{"formula": "o-hafnia", "sg": "Pca2_1, orthorhombic", "case": "N on the O site, charge +2, spin 1/2, on the O site with 3 Hf at a mean 2.10 Å, about C1 symmetry, nucleus: Hf with 7 O at 2.08 to 2.28 Å, 3.08 Å from the atom with the most spin", "xc": "PBEsol on HSE06 geometries", "remark": "the electron may be partly the host's own; the isotropic part lacks core polarization", "A_iso(¹⁷⁷Hf) [MHz]": 23.7, "axial part (A∥ − A_iso)/2 of the ¹⁷⁷Hf hyperfine tensor [MHz]": 3.02}